We ran r2SCAN-D4//ωB97X-D3(BJ) on the dissociative attachment process e + ReH4 → H⁻ + ReH3 in the gas phase (remark: not checked against measurements; a ground state's spin is unsure) and found that its thermochemical threshold at 0 K is 2.18 eV.

When the reaction Si-H + NH3 → Si-NH2 + H2 of one molecule with one Si-H bond in hydrogenated amorphous silicon carbonitride (a-SiCN:H, 21 at.% H, Si46N32C26H28 cell) (at one 1.49 Å bond picked as typical, with the attacked Si bonded to 1 H, 1 N and 2 C, and the leaving H to 1 Si) is calculated with transition-state theory on r2SCAN+rVV10 (remark: not checked against measurements; the glass is a bond-switching model; other bonds change too; this glass's gap and easiest reactions may be those of defects; the highest of 2 saddles; a higher saddle may lie on the way; no tunnelling or back reaction), the log10 of the rate constant in s⁻¹ from the pre-reaction complex at 400 °C is 1.8, the log10 of the reaction rate per bond in s⁻¹ at 400 °C, in equilibrium with the gas at 1 bar is -8.5, the log10 of the rate constant in s⁻¹ from the pre-reaction complex at 900 °C is 6.5 and the log10 of the reaction rate per bond in s⁻¹ at 900 °C, in equilibrium with the gas at 1 bar is -2.7.